At the MS-B86bl level, a (100) film of HfPt2Cu (about 8 Å thick ({110} on the underlying tetragonal axes), with Zn for the outermost Cu) shows a WF of 4.48 eV.